We ran r2SCAN+rVV10 on ZrSnTe4 (Cmc21) and found that its density is 6.23 g cm⁻³, its decomposition energy ΔE_d (compound minus competing phases) is 5 meV atom⁻¹ and its cohesive energy is 3.89 eV per atom.
When Al2TeS2 (I41md) is calculated with r2SCAN, the density is 3.17 g cm⁻³, the decomposition energy ΔE_d (compound minus competing phases) is -18 meV atom⁻¹ and the cohesive energy is 4.11 eV per atom.
When NaCl-type silicon monotelluride is calculated with r2SCAN+rVV10, the density is 5.42 g cm⁻³, the cohesive energy is 3.41 eV per atom and the D(E_F) is 0.207 per eV per atom.
We ran r2SCAN on KGaH4 (potassium gallium hydride) (Pnma) and found that its density is 2.11 g cm⁻³, its decomposition energy ΔE_d (compound minus competing phases) is -51 meV atom⁻¹ and its cohesive energy is 2.43 eV per atom.
We ran r2SCAN on NaAl3Si3O11 (Cc) and found that its density is 2.60 g cm⁻³, its decomposition energy ΔE_d (compound minus competing phases) is 38 meV atom⁻¹ and its cohesive energy is 6.23 eV per atom.
When Ga2Zr5N3 (R-3m) is calculated with r2SCAN, the density is 6.94 g cm⁻³, the decomposition energy ΔE_d (compound minus competing phases) is 66 meV atom⁻¹, the cohesive energy is 6.25 eV per atom and the D(E_F) is 0.33 per eV per atom.
Measurements on Mo3Ge (Pm-3n) find a density of 9.7 g/cm³ (cubic). When A15 Mo3Ge is calculated with r2SCAN, the density is 9.96 g cm⁻³, the decomposition energy ΔE_d (compound minus competing phases) is -85 meV atom⁻¹, the cohesive energy is 5.35 eV per atom and the D(E_F) is 0.46 per eV per atom.
We ran r2SCAN on Mg2Pt (I4/mcm) and found that its density is 7.20 g cm⁻³, its decomposition energy ΔE_d (compound minus competing phases) is -8 meV atom⁻¹, its cohesive energy is 3.77 eV per atom and its D(E_F) is 0.23 per eV per atom.